Calculated properties

β-TaON [P2_1/c, no. 14] was studied in r²SCAN+rVV10, where its magnetic moment equals 0.00 μB/atom.
Within r²SCAN+U, Lu24Cu7TiO48 [P1, no. 1] (remark: the magnetic order is undecided) is found to have a magnetic moment of 0.01 μB/atom.
Within DFT-r2SCAN, Bi2CoFeO6 [P4mm] is found to have a magnetic moment of 0.00 μB/atom.
Within r²SCANh, KNbS2 [P63/mmc] is found to have a magnetic moment of 0.00 μB/atom.
Within DFT-r2SCAN, ordered Rb1.5K0.5TeO3 [P-3m1, no. 164] is found to have a magnetic moment of 0.00 μB/atom.
W was studied in r²SCAN+rVV10, where its magnetic moment equals 0.00 μB/atom.
Experimentally, Mn3ZnC (Pm-3m) has a saturation moment per atom of 0.6 μB (perovskite). Mn3ZnC [Pm-3m] was studied in DFT-r2SCAN (remark: the magnetic order is undecided), where its magnetic moment equals 1.99 μB/atom.
Within r²SCAN+rVV10, Gd3Mg3In2Pb [P-62m, no. 189] is found to have a magnetic moment of 2.46 μB/atom.
P2O5 [Fdd2] was studied in DFT-r2SCAN, where its magnetic moment equals 0.00 μB/atom.
Within DFT-r2SCAN, SnNb2O6 [Pnma, no. 62] is found to have a magnetic moment of 0.00 μB/atom.
Ac4InTe3 [Cmmm, no. 65] was studied in DFT-r2SCAN, where its magnetic moment equals 0.00 μB/atom.
La7Ga16HfO36 [P1, no. 1] was studied in DFT-r2SCAN (remark: the magnetic order is undecided), where its magnetic moment equals 0.02 μB/atom.
Within r²SCAN+U, NaVSi2O6 pyroxene is found to have a magnetic moment of 0.00 μB/atom.
Within DFT-r2SCAN, Be35NiSe36 [P1] is found to have a magnetic moment of 0.00 μB/atom.
Within DFT-r2SCAN, La2Ag3 [Cmcm, no. 63] (remark: the magnetic order is undecided) is found to have a magnetic moment of 0.04 μB/atom.
Within DFT-r2SCAN, La2Ti3O9 [C2/m] is found to have a magnetic moment of 0.00 μB/atom.
CuTi2O5 [C2/c] was studied in DFT-HSE06, where its magnetic moment equals 0.00 μB/atom.
Within r²SCAN+rVV10, AgCdInPo3 [C222_1, no. 20] is found to have a magnetic moment of 0.00 μB/atom.
YFeH4 [Cmcm, no. 63] was studied in r²SCAN+rVV10, where its magnetic moment equals 0.17 μB/atom.
Within r²SCAN+rVV10, CoSbS [P2_13, no. 198] is found to have a magnetic moment of 0.00 μB/atom.
BaBi2 [Cmcm, no. 63] was studied in r²SCAN+rVV10, where its magnetic moment equals 0.00 μB/atom.
Within DFT-r2SCAN, SrMn3Al9 [C2/m, no. 12] is found to have a magnetic moment of 0.00 μB/atom.
Zr4GaC2 [Cmcm, no. 63] was studied in r²SCAN+rVV10, where its magnetic moment equals 0.00 μB/atom.
Y2Ge2O7 [C2/m] was studied in DFT-r2SCAN, where its magnetic moment equals 0.00 μB/atom.